{"compound": "HfZrWC", "space_group": "P-6m2", "method": "GGA-PBE", "density of states within about 0.2 eV of the Fermi level [states/eV per atom]": 0.905}
{"compound": "NiAs-type MoN", "space_group": "P63/mmc", "method": "LDA", "density of states within about 0.2 eV of the Fermi level [states/eV per atom]": 0.782, "mean Fermi velocity [10⁵ m/s]": 3.728}
{"compound": "NbTaSi", "space_group": "Ima2", "system": "on the lattice of HfTaSi", "method": "optB88-vdW", "density of states within about 0.2 eV of the Fermi level [states/eV per atom]": 0.670}
{"compound": "In2MgPb", "space_group": "P63/mmc", "system": "on the lattice of Na2MgPb", "method": "GGA-PBEsol", "remark": "doubtful: the k-mesh, or the interpolation on it, may be too coarse", "density of states within about 0.2 eV of the Fermi level [states/eV per atom]": 0.392}
{"compound": "HfTiVN3", "space_group": "P3m1", "system": "at 4 GPa", "method": "r²SCAN", "density of states within about 0.2 eV of the Fermi level [states/eV per atom]": 0.474}
{"compound": "MnFe2Si", "space_group": "Fm-3m", "system": "-2% uniaxial strain along [111]", "method": "GGA-PBE", "density of states within about 0.2 eV of the Fermi level [states/eV per atom]": 0.994, "mean Fermi velocity [10⁵ m/s]": 1.321, "spin polarisation near the Fermi level [%]": 98.56, "largest spin moment on one atom [μB]": 2.399}
{"compound": "WCo3Si4", "space_group": "R3", "method": "optB88-vdW", "density of states within about 0.2 eV of the Fermi level [states/eV per atom]": 0.734}
{"compound": "Ni3ZnSi", "space_group": "Pm-3m", "method": "WC", "density of states within about 0.2 eV of the Fermi level [states/eV per atom]": 0.598}
{"compound": "Ti3VB4", "space_group": "Pm", "system": "+2% biaxial strain in the (001) plane", "method": "GGA-PBE", "density of states within about 0.2 eV of the Fermi level [states/eV per atom]": 0.527, "energy relative to the unstrained cell [meV/atom]": 12.31, "mean in-plane stress, positive in tension [GPa]": 9.313}
{"compound": "VFeCoGe", "space_group": "F-43m", "method": "GGA-PBE", "density of states within about 0.2 eV of the Fermi level [states/eV per atom]": 0.501, "mean Fermi velocity [10⁵ m/s]": 1.934, "spin polarisation near the Fermi level [%]": 83.23, "largest spin moment on one atom [μB]": 1.079}
{"compound": "TaMoCo6", "space_group": "P-6m2", "method": "GGA-PBE", "density of states within about 0.2 eV of the Fermi level [states/eV per atom]": 1.030}
{"compound": "LuPtSn2", "space_group": "P4/mmm", "method": "WC", "density of states within about 0.2 eV of the Fermi level [states/eV per atom]": 0.452, "mean Fermi velocity [10⁵ m/s]": 7.021}